- Li$_{3}$S$_{3}$SbTe in No. 160: LDA mean electron effective mass 0.48 m_e
- Cs$_{2}$O$_{4}$Rb$_{2}$Th in No. 12: r2SCAN mean electron effective mass 0.56 m_e
- LuZrSbO6 in P312: LDA mean electron effective mass 0.45 m_e
- GeKP in No. 156: vdW-DF3-opt1 (remark: doubtful) mean electron effective mass 0.27 m_e
- BiLaNa$_{2}$Te$_{4}$ in No. 10: WC (remark: doubtful) mean electron effective mass 0.24 m_e
- Sr3Se2Te in P-3m1: PBEsol mean electron effective mass 0.36 m_e
- K2LaAgI6 in P-3m1: PBEsol mean electron effective mass 0.76 m_e
- AsCuSSi in No. 160: LDA (remark: doubtful: the gap is so narrow that the bands may be inverted) mean electron effective mass 0.23 m_e
- BeS$_{2}$Te$_{2}$Zn$_{3}$ in No. 5: PBEsol+D3 mean electron effective mass 0.15 m_e
- ZrSi3C4 in P-4m2: r2SCAN (remark: doubtful) mean electron effective mass 0.51 m_e
- LaHS2 in P21/m: r2SCAN mean electron effective mass 2.16 m_e
- InSiTe$_{3}$ in No. 148: rVV10 mean electron effective mass 0.07 m_e
- La$_{2}$NaS$_{6}$Ta in No. 146: PBEsol (remark: doubtful) mean electron effective mass 1.31 m_e
- Hg$_{2}$MgSe$_{2}$Te in No. 44: r2SCAN+rVV10 mean electron effective mass 0.05 m_e
- Mg3Zn2O5 in C2/m: HSE06 mean electron effective mass 0.31 m_e
- Pt$_{4}$S$_{3}$Se in No. 121: r2SCAN mean electron effective mass 0.95 m_e
- Sc2Se3 in R-3: PBEsol mean electron effective mass 0.95 m_e
- Ca$_{2}$O$_{7}$SrTi$_{2}$ in No. 139: AM05 mean electron effective mass 0.57 m_e
- CsKRb2Na4Te4 in I4mm: HLE16 mean electron effective mass 0.34 m_e
- AlGa$_{3}$O$_{4}$ in No. 5: PBEsol mean electron effective mass 0.32 m_e
- S$_{4}$TeZr in No. 10: r2SCAN+D3(BJ) (remark: doubtful) mean electron effective mass 0.51 m_e
- Ba2ScO3F in P4/nmm: PBEsol mean electron effective mass 0.65 m_e
- Ca4N2HCl in R-3m: PBEsol mean electron effective mass 0.77 m_e
- IMgNSr in No. 187: TASK mean electron effective mass 0.28 m_e
- Sr3SbBr3 in Pm-3m: HISS mean electron effective mass 0.40 m_e
- Be2CdZn2Te5 in I-4m2: HSE06 mean electron effective mass 0.20 m_e
- SSe$_{3}$Si$_{2}$ in No. 5: optB88-vdW mean electron effective mass 0.52 m_e
- Cl$_{2}$FHSr$_{2}$ in No. 115: AM05 mean electron effective mass 0.52 m_e
- Al$_{2}$NP in No. 26: PBEsol mean electron effective mass 0.24 m_e
- AlVO4 in C2/m: LDA+U (remark: doubtful) mean electron effective mass 3.74 m_e
- LaNbSe$_{4}$ in No. 88: r2SCAN+D3(BJ) mean electron effective mass 1.49 m_e
- CsNaSe in No. 131: mBEEF mean electron effective mass 0.34 m_e